Calculated properties

Compound  Space group  System  Method  Remark  Result
Pb₃Ni₂IrLa₃  P6̄2m  under biaxial strain of -2.25% in the (0001) plane  r2SCAN  -  density of states within about 0.2 eV of the Fermi energy 0.464 states/eV per atom; E_strain 9.741 meV atom⁻¹; direction-averaged in-plane stress σ_ip (positive for tension) -2.995 GPa
Ge4Si7C  P3m1  -1.5% biaxial strain in the (0001) plane  PET-MAD-S 1.6 (machine-learned potential)  -  E_strain 5.468 meV atom⁻¹; direction-averaged in-plane stress σ_ip (positive for tension) -3.105 GPa
Y3Cu2In3  P-62m  -  PBEsol  doubtful: the k-mesh, or the interpolation on it, may be too coarse  lattice parameter a 7.453 Å; lattice constant c 3.671 Å
Sc₄YN₅  R3̄m  -  MACE-MPA-0 (machine-learned potential)  -  volume per atom 12 Å³ per atom
LiMgRbTe₂  I4̄m2  -  r2SCAN  -  computed lowest direct bandgap 3.057 eV
BaSrZr2O6  R3m  -  PBEsol  -  calculated density 5.810 g/cm^3; average nearest-neighbor distance ⟨d_NN⟩ 2.201 Å; lattice parameter a 5.873 Å; lattice constant c 14.45 Å; mean distance between the zirconium site and the 6 closest atoms 2.081 Å
V₂HgCdO₆  P1  -  PBEsol  -  calculated density 4.681 g/cm^3; average nearest-neighbor distance ⟨d_NN⟩ 1.812 Å
nickeline (NiAs)  P6₃/mmc  under biaxial strain of +3% in the (101̄0) plane  PBEsol  -  density of states within about 0.2 eV of the Fermi energy 0.562 states/eV per atom; average v_F 5.549 10⁵ m/s; E_strain 13.05 meV atom⁻¹; direction-averaged in-plane stress σ_ip (positive for tension) 5.300 GPa
Sn2Pb3Si3  Amm2  -1.5% biaxial strain in the (001) plane  HSE06  doubtful: the k-mesh, or the interpolation on it, may be too coarse  density of states within about 0.2 eV of the Fermi energy 0.087 states/eV per atom
AlNiRhMn  Pmmm  -  rMS-RPBEl  -  total magnetic moment per atom 1.1 μB per atom
MgAg2SiSe4  I-42m  -  PET-OMat-S (machine-learned potential)  without LO-TO splitting  highest-frequency Γ mode without LO–TO splitting 393 cm-1
In₂Ru₈Sc₅Zr  P2/m  -  HSE06  -  volume per atom 16 Å³ per atom
InBiF₆  R3̄  -  GAM  doubtful: it relaxed to a cell whose proportions differ from the given one's by over 8%  ΔE_f -2.6 eV atom⁻¹
SnCd₃Se₃Te  Amm2  -  N12  -  ΔE_f -0.3 eV atom⁻¹
CdHgSe2  P3m1  -  r2SCAN  -  volume per atom 29 Å³ per atom
GdLu5N6  C2/m  -  HSE06  -  total magnetic moment per atom 0.6 μB per atom